Calculated properties

Within r²SCAN, Pd13Si2 (023) in P-1, triclinic is found to have an E_surf of 1.43 J/m^2.

Within r²SCAN, Zr3C2As2 (0001) in P-3m1, trigonal is found to have an E_surf of 0.24 J/m^2.

Within r²SCAN, the (001) surface of TiAl2Ge in I4/mmm is found to have an E_surf of 1.38 J/m^2.

Within r2SCAN+rVV10, Y4C5 (201) in Pbam, orthorhombic is found to have an E_surf of 1.23 J/m^2.